When MoO2Cl2 adsorbed on a full inhibitor layer of butanethiol (bound by BuSH + OH* → C4H9S* + H2O; 3.8 per nm²), less one molecule per cell, on hydroxylated monoclinic HfO2(-111), with 2.3 terminal OH and 2.3 bridging OH per nm² (1.31 nm² cell) is calculated with transition-state theory on rev-vdW-DF2//r2SCAN+rVV10 (remark: not checked against measurements; with estimated vibrations), the Arrhenius desorption activation energy of the intact molecule at 400 °C is 1.49 eV, the log10 of the molecular desorption rate constant in s⁻¹ at 250 °C is 2.6, the log10 of the molecular desorption rate constant in s⁻¹ at 400 °C is 5.9 and the log10 of the molecular desorption rate constant in s⁻¹ at 550 °C is 7.9.
When bis(ethylcyclopentadienyl)ruthenium adsorbed on a full inhibitor layer of aniline (bound by aniline → C6H6N* + ½ H2; 2.7 per nm²) on clean W(110) surface (1.48 nm² surface unit cell) is calculated with transition-state theory on optB88-vdW//r2SCAN+rVV10 (remark: not checked against measurements; with estimated vibrations), the Arrhenius desorption activation energy of the intact molecule at 250 °C is 1.07 eV, the log10 of the molecular desorption rate constant in s⁻¹ at 150 °C is 5.5, the log10 of the molecular desorption rate constant in s⁻¹ at 250 °C is 8.0 and the log10 of the molecular desorption rate constant in s⁻¹ at 350 °C is 9.6.